First-principles data

* gaseous Nb(SH)5, name: pentakis(sulfanyl)niobium: binary-encounter-Bethe (BEB) theory on G0W0 levels//ωB97X-D3(BJ) (remark: not checked against measurements) kiz (Maxwellian, Te = 2 eV) 1.1e-15 m³/s, kiz (Maxwellian, Te = 3 eV) 8.5e-15 m³/s, kiz (Maxwellian, Te = 5 eV) 5e-14 m³/s, kiz (Maxwellian, Te = 10 eV) 2.3e-13 m³/s
* adsorbate-free Rh(111) surface, ordered monolayer of the thiol C10H5F17S (R-SH → RS* + ½ H2, R = 1H,1H,2H,2H-perfluorodecyl), surface density 3.22 molecules per nm², 2 in each cell: optB88-vdW on rev-vdW-DF2 geometries (remark: not checked against measurements) reaction energy per molecule relative to the uncoated surface and gas-phase molecules (negative = favorable) -3.07 eV
* monoclinic ZrO2 in P21/c, Os at the Zr position (Os_{Zr}), charge +1, spin 3/2, about C1 symmetry, nucleus: O with 1 Os at 1.94 Å and 2 Zr at 2.12 to 2.13 Å, 1.94 Å from the atom with the most spin: PBEsol on HSE06 geometries ¹⁷O hyperfine coupling (Axx + Ayy + Azz)/3 -2.21 MHz, ¹⁷O anisotropic hfi parameter (A∥ − a)/2 -3.68 MHz, ¹⁷O NQCC -3.55 MHz, integrated spin magnetization in the atom's Voronoi volume 0.124 electrons
* Q³ α-cristobalite SiO2(101) surface (4.9 SiOH nm⁻²), band of the Hf-O stretch of OH bonded to Hf (the lower in wavenumber of 2 such; one mode per cell) at the reacting site after the step O-HfCl2(OH)* + H2O → O-HfCl(OH)2* + HCl (earlier: HfCl4 binds at O-H and loses Cl as HCl, then H2O replaces the grafted group's Cl with OH, releasing HCl), cell area 1.6 nm²: r²SCAN+rVV10 (remark: such values missed their lab check in r2SCAN+rVV10; the product may have lower forms) harmonic normal-mode frequency 572 cm^-1, harmonic frequency ω of the deuterated analog (D for H) 549 cm^-1
* ferroelectric orthorhombic HfO2, vacancy-Mg pair (v_{O}–Mg_{Hf}), charge +1, spin 1/2, on the O site with 3 Hf at a mean 2.10 Å, about C1 symmetry, nucleus: O with 3 Hf at 2.09 to 2.12 Å, 2.62 Å from the atom with the most spin: r²SCAN on HSE06 geometries (remark: this charge is never the stable one; the electron may be partly the host's own) ¹⁷O NQCC 1.11 MHz, integrated spin magnetization in the atom's Voronoi volume 0.038 electrons
* elementary step SiHN(CH2CH(CH3)(O))(CH3)2* → SiN(CH2CH(CH3)(O))(CH3)2* + H* on the (111) surface of nickel: rev-vdW-DF2 (remark: not checked against measurements) reaction energy relative to isolated adsorbed species, without coadsorbate interactions -0.26 eV
* zinc-blende ZnS in F-43m, Mn at the Zn position (Mn_{Zn}), under the most favourable growth conditions for the dopant, Δμ_Mn = -2.27 eV and Δμ_Zn = -1.85 eV relative to the elemental phases: r²SCAN with HSE06 band edges (remark: the defect may not keep this charge in a larger cell; not checked against measurements) energy of formation for net charge +2 with the electron chemical potential at the VBM 0.23 eV, energy of formation for net charge +1 with the electron chemical potential at the VBM 0.20 eV
* In-Ga-Zn oxide (amorphous, 1:3:2 metal atomic ratio), O atom (neighbours Ga at 1.94 Å (which has 4 O), Zn at 1.98 Å (4 O), Ga at 1.99 Å (6 O); 2.19 Å from the defect) at an O vacancy (charge 0; the missing O was bonded to 3 Ga; nearest metals Ga at 1.6 Å, Ga at 2.5 Å, Zn at 2.6 Å, Ga at 2.6 Å and Ga at 3.3 Å), broadened by 1 eV, energy scale aligned to the experimental peak of ZnO: r²SCAN with half a core hole (remark: such values missed their lab check; a learned potential made the glass) O K-edge XANES onset energy at σ = 0.25 Mb 531.76 eV, center of mass of the O K-edge XAS spectrum between 528 and 548 eV 538.76 eV, O K-edge XAS peak position (1st of 3 peaks) 534.1 eV, E_peak (O K-edge XAS, 2nd of 3 peaks) 536.4 eV, energy of the 3rd of 3 absorption maxima at the oxygen K edge 540.3 eV
* V_Al near the interfaces of Si3N4 on polar-terminated Al0.25Ga0.75N, d = 5.8 Å from interface 1 on the Al0.25Ga0.75N side, metal-polar Al0.25Ga0.75N (0001) contacting Si3N4, 4×N coordination: TASK (remark: one site in one model; the same calculation in HSE06 missed its lab check) thermodynamic charge transition level ε(0/-1) referenced to the Al0.25Ga0.75N valence band maximum 1.01 eV, thermodynamic charge transition level ε(-1/-2) referenced to the Al0.25Ga0.75N valence band maximum 1.42 eV, thermodynamic charge transition level ε(-2/-3) referenced to the Al0.25Ga0.75N valence band maximum 1.86 eV
* AlN, H-Hf pair (H_{i}–Hf_{Al}), charge 0, atom: N with 4 Al at 1.91 to 1.94 Å, 3.0 Å from the defect: HSE06 ΔSCF on r²SCAN geometries (remark: such values missed their lab check) N 1s core-level binding energy shift from the defect-free crystal 0.32 eV
* bare Pt(111) slab, C atom (in CH3; bonded to 3 H, and to Pt of the surface; one of 2 alike) of reacted AlMe3 (split into CH3Al (on Pt) and 2 × CH3 (on Pt)), coverage = 0.94/nm2: PBEsol ΔSCF on r²SCAN+rVV10 geometries (remark: its lab check passed, but had no case like this; other products may be lower) EB(C 1s) (EF = 0, calibrated to one experimental line) 283.01 eV
* otherwise adsorbate-free Ge(001)-(2×1), reaction H* + H* → H2(g) (recombinative desorption) at facing atoms of two dimer rows (Ge-H and Ge-H), 2.56 nm² surface cell: rev-vdW-DF2//r²SCAN+rVV10 (remark: r2SCAN+rVV10 missed its lab check on barriers) forward reaction barrier, Ea,fwd 1.49 eV, reverse reaction barrier relative to the adsorbed product state 1.06 eV
* interstitial O near the interface of amorphous Al2O3 on amorphous InGa3Zn2O8, 2.4 Å into the amorphous Al2O3 from interface 1, bonded to 3 Al + 1 O at charge 0, bonded to 4 Al at charge -2: HSE06 (remark: one site in one model; this method missed its lab check; includes rebonding) configuration coordinate displacement ΔQ for the 0/-2 transition 18.2 amu^½ Å
* gaseous PtMe2(PMe3)⁻, doublet, anion of: dimethyl(trimethylphosphine)platinum: ωB97X-D3(BJ) zero-point energy 5.023 eV
* orthorhombic Si2N2O in Cmc21, N-N pair (N_{O}–N_{O}), charge -1, spin 1/2, about Cs symmetry, nucleus: O with 2 Si at 1.62 Å, 5.19 Å from the atom with the most spin, mean of 2 alike: PBEsol on HSE06 geometries (remark: this charge is never the stable one) ¹⁷O hyperfine coupling (Axx + Ayy + Azz)/3 -3.30 MHz, ¹⁷O anisotropic hfi parameter (A∥ − a)/2 -0.59 MHz, ¹⁷O NQCC -5.00 MHz, integrated spin magnetization in the atom's Voronoi volume 0.004 electrons
* bare RuO2(110), reaction MeOH → OMe* + H* (dissociative adsorption), 1.18 nm² cell: r²SCAN+rVV10 (remark: r2SCAN+rVV10's magnetism here may be an artefact) Bader net atomic charge on the reacting Ru atom, transition state 1.84 e, Bader net atomic charge on the reacting H atom, transition state 0.63 e
* an O vacancy with added 2 F near the interface of amorphous HfO2 on amorphous In3GaZn2O8, 6.4 Å into the amorphous In3GaZn2O8 from interface 1: r2SCAN (remark: one site in one model; a lower structure may be missing; not checked against measurements) dissociation energy into 2 separate interstitial F atoms 5.4 Å into amorphous In3GaZn2O8 (positive if bound), Fermi level at the valence band maximum of amorphous In3GaZn2O8 1.62 eV
* wet-etch step in which aqueous F⁻ breaks the Si-Br bond of Si(SiH3)3-Br (a model cluster for silicon previously etched with a halogen), microsolvated by 6 extra waters, 1 mol/L etchant, associative route: LC-ωPBE-D3(BJ)/SMD//B3LYP-D4 (remark: this method missed its lab check; rough, as its top isn't a saddle) ΔG‡ at 25 °C (maximum rise in G from the reactants or any prior minimum) 26.5 kJ mol⁻¹, common logarithm of the transition-state theory (TST) rate per bond per second in 1 molar etchant at 25 °C 8.2
* amorphous In-Ga-Zn oxide (In:Ga:Zn = 2:2:1), Ga atom (bonded to 4 O; 2.77 Å from the defect) at interstitial H (charge -1; as a hydroxyl; nearest metals In at 2.6 Å, Ga at 2.7 Å, In at 2.8 Å, Ga at 2.8 Å and In at 2.8 Å): r2SCAN (remark: such values missed their lab check; a learned potential made the glass; metals trap two of the electrons, and in HSE06 such forms are almost never as stable as charge +1; includes a lasting rearrangement of the glass) C_Q(⁷¹Ga) 13.7 MHz, quadrupolar asymmetry 0.20
* bare amorphous Al2O3, one impact of a neutral 35 eV Ar atom, incident along the normal, aimed at a point 0.1 Å from the highest atom, which is O, on a line that passes 0.10 Å from O at the top and 1.49 Å from Al 0.5 Å below the top, slab at 0 K: r²SCAN molecular dynamics (remark: the total energy wasn't well conserved; one trajectory, not a mean; a learned potential made the glass) final kinetic energy Ek of the atoms left behind after a 388 fs simulation 7.88 eV, final ΔE_pot (t = 388 fs) 10.56 eV, final energy loss to the surrounding solid through damping after 388 fs 16.63 eV
* InGaZnO4 (amorphous, 6.9 surface OH per nm²), C atom (in C6H16N2Zr; bonded to 2 H, N and C; one of 2 alike) of the adsorbed product of the step O-H* + O-Zr(NEtMe)3* → (O)2Zr(NEtMe)2* + HNEtMe (earlier: Zr(NEtMe)4 binds at O-H and loses NEtMe as HNEtMe), coverage = 0.86/nm2: HSE06 ΔSCF on r²SCAN+rVV10 geometries (remark: its lab check passed, but had no case like this; one small patch, and a learned potential made the glass; the surface is metastable, as it has a lower form; the product may have lower forms) C 1s BE (vs. E_vac of the adsorbate-free surface, one-point calibration to experiment) 290.34 eV
* reaction Co(cyclo[C(CHCH3)CHCHCHCH])* → Co* + cyclo[C(CHCH3)CHCHCHCH]* on Co/Si-terminated CoSi2(110): harmonic transition-state theory on RPBE//rev-vdW-DF2 log10 of the reverse reaction rate per site in s⁻¹ at unit coverages and 300 °C 7.6
* surface reaction Ru(CH2CHCHCH2)(CO)3(ads) → Ru(CO)3(ads) + CH2CHCHCH2(ads) on Ru(0001) at an initial CH2CHCHCH2 coverage of 1.9 nm⁻², surface cell area 1.59 nm²: rev-vdW-DF2 (remark: this method missed its lab check on clean surfaces' barriers; a ligand is bound by another atom than usual) Ea from the adsorbed reactant 1.01 eV
* 4H-SiC in P63mc, Ru at the Si position (Ru_{Si}), 4H polytype, charge +1, spin 1/2, on the hexagonal site of Si, about C1 symmetry, nucleus: Si with 4 C at 1.88 to 1.91 Å, 3.1 Å from the atom with the most spin: DD-PBE0 on HSE06 geometries (remark: sensitive to the k-mesh; the isotropic part lacks core polarization) isotropic hyperfine interaction with the ²⁹Si nucleus -27.6 MHz, ²⁹Si anisotropic hyperfine parameter b (with A∥ = a + 2b) -4.20 MHz